Calculated properties

Calculations on a phosphorus-for-carbon substitution (site 1 of 4) in trigonal ordered Ge0.5Si2Sn0.5C2 (P3m1) (1 out of 12) with DFT (r2SCAN) yield a DOS within ~0.4 eV of EF of 0.160 states/eV per atom.
Calculations on Ti3CN2 (P-3m1) with WC yield a DOS within ~0.4 eV of EF of 0.368 states/eV per atom.
Calculations on a neutral missing strontium atom in hexagonal strontium digallide (P6/mmm) (supercell size: 24 atoms) with DFT (PBEsol) yield a DOS within ~0.4 eV of EF of 0.519 states/eV per atom.
With DFT (PBE), we obtain for a hafnium-for-zirconium substitution (next to 6 N) in rhombohedral C1 N3 Zr4 (R-3m) (6.25% Hf-doped) a DOS within ~0.4 eV of EF of 0.276 states/eV per atom.
With DFT (PBEsol), we obtain for a neutral missing lanthanum atom in rhombohedral Bi1 La2 Sb1 (R-3m) (supercell size: 28 atoms) (remark: doubtful) a DOS within ~0.4 eV of EF of 0.451 states/eV per atom.
With r²SCAN+SOC, we obtain for Ti2InC (P63/mmc) a DOS within ~0.4 eV of EF of 0.341 states/eV per atom.
With DFT (PBEsol), we obtain for a neutral missing rhodium atom in orthorhombic Al3 Co1 Rh1 Ru1 (Amm2) (supercell size: 24 atoms) a DOS within ~0.4 eV of EF of 0.414 states/eV per atom.
With DFT (PBEsol), we obtain for monoclinic C5 Hf3 Nb1 Ti1 (Cm) a DOS within ~0.4 eV of EF of 0.224 states/eV per atom.
With rev-vdW-DF2, we obtain for Sb substituting for Te in Cd4Se3Te (P4/mmm) (1 in 4) a DOS within ~0.4 eV of EF of 0.350 states/eV per atom.
With DFT (PBE), we obtain for Hf substituting for Nb in TaNbC (P3m1) (16.7% Hf) a DOS within ~0.4 eV of EF of 0.419 states/eV per atom.
With GFN1-xTB (tight binding), we obtain for Si3C (P-4m2) a DOS within ~0.4 eV of EF of 0.119 states/eV per atom.
Calculations on a neutral Ta interstitial in Ta2WMoS8 (Pmm2) (24-atom cell) with DFT (PBE) yield a DOS within ~0.4 eV of EF of 0.232 states/eV per atom.